Relaxed structures from a DFT study of the aqueous cleavage of the Si-O bond of Si(CH3)2-O in the ring Si(CH3)2O(SiH2O)3 (a cluster model of a low-k organosilicate) by water (helped by H3PO4); 3 further explicit waters

They can include metastable forms and fragments. Learned potentials proposed many of the starting structures.

The reactants' complex (2 C, 23 H, 12 O, 1 P and 4 Si atoms, singlet), relaxed in B3LYP-D4 in a continuum of water:
42
pbc="F F F"
C -1.128 2.787 1.356
Si -1.181 1.109 2.119
C -1.47 1.08 3.945
O -2.338 0.218 1.366
Si -2.984 -1.179 0.837
O -1.846 -2.354 0.736
Si -0.679 -3.246 1.453
O 0.358 -2.278 2.273
Si 1.183 -0.878 2.421
O 0.296 0.371 1.799
O 3.273 -2.342 -0.948
O 0.851 -1.532 -1.001
P 0.647 -0.122 -1.634
O 1.261 0.959 -0.653
O -0.906 0.009 -1.605
O 1.277 0.078 -2.972
O -1.778 2.222 -2.558
O 0.341 2.342 -4.257
O 3.88 -0.827 -3.118
H -0.331 3.398 1.809
H -0.94 2.718 0.273
H -2.089 3.305 1.507
H -0.678 1.629 4.479
H -2.437 1.551 4.183
H -1.493 0.045 4.326
H -4.021 -1.61 1.801
H -3.558 -0.98 -0.505
H -1.296 -4.151 2.444
H 0.043 -4 0.413
H 1.418 -0.646 3.859
H 2.44 -0.933 1.655
H 1.823 -1.87 -0.949
H 0.113 2.134 -5.176
H -1.283 0.902 -1.947
H 0.945 0.862 0.283
H 3.633 -1.833 -1.722
H -1.056 2.395 -3.218
H -1.715 2.94 -1.908
H 0.739 1.515 -3.894
H 3.719 -1.98 -0.166
H 4.008 -1.337 -3.933
H 2.961 -0.47 -3.176

The products' complex (2 C, 23 H, 12 O, 1 P and 4 Si atoms, singlet), relaxed in B3LYP-D4 in a continuum of water:
42
pbc="F F F"
C 0.468 0.5 2.364
Si 0.821 -1.206 1.73
C 1.851 -2.239 2.87
O 1.581 -1.078 0.263
Si 2.858 -0.597 -0.617
O 3.529 0.758 0.023
Si 3.397 2.348 0.381
O 1.988 2.948 -0.199
Si 0.828 2.968 -1.357
O -0.273 1.771 -1.112
O -2.506 1.766 0.281
O -2.388 -0.9 -0.165
P -2.155 -1.187 -1.619
O -3.31 -0.672 -2.54
O -2.086 -2.699 -1.984
O -0.792 -0.583 -2.125
O -4.011 1.765 -2.033
O -0.584 -4.049 -0.398
O -0.587 -2.042 1.46
H 1.407 1.031 2.588
H -0.126 0.457 3.291
H -0.09 1.087 1.619
H 2.007 -3.247 2.452
H 1.365 -2.343 3.853
H 2.838 -1.773 3.023
H 3.904 -1.64 -0.611
H 2.391 -0.302 -1.988
H 3.395 2.515 1.847
H 4.528 3.062 -0.247
H 0.161 4.284 -1.286
H 1.444 2.701 -2.671
H -2.623 2.093 1.186
H -1.053 1.894 -0.5
H -2.527 0.777 0.322
H -3.594 0.298 -2.375
H -1.492 -3.272 -1.371
H -3.634 2.393 -2.669
H -3.547 1.944 -1.182
H -1.019 -4.846 -0.056
H -0.523 -3.428 0.372
H -0.548 0.322 -1.752
H -1.29 -1.579 0.931
